Simulation summary

HSE gives AlZn3 [R-3m] (remark: doubtful: it relaxed to a cell whose proportions differ from the given one's by over 8%) a lowest zone-centre optic mode frequency (negative when imaginary) of 80.09 cm-1.